First-principles data

Q: What does LDA give for TiMoCo (Ima2)?
A: The near-Fermi-level density of states (DOS, window half-width ≈ 0.4 eV) is 1.077 states/eV per atom.

Q: What does PBE give for Sb substituting for Mo in a sheet of WMoTe4 (1 in 6)?
A: The near-Fermi-level density of states (DOS, window half-width ≈ 0.4 eV) is 0.353 states/eV per atom.

Task: estimate the r2SCAN result for a neutral N vacancy (VN) in B1 HfN (32-site supercell).
Answer: near-Fermi-level density of states (DOS, window half-width ≈ 0.4 eV) 0.293 states/eV per atom

Q: What does r2SCAN give for a Te dopant on an I site (TeI) in Hg2AsI (R3m) (site fraction 1/7)?
A: The near-Fermi-level density of states (DOS, window half-width ≈ 0.4 eV) is 0.100 states/eV per atom.